First-principles data

| compound | space group | system | method | calculated smallest direct gap [eV] |
|---|---|---|---|---|
| Rb4Au2O | C2/m | (010) surface, 8.7 Å film | HISS+SOC | 1.970 |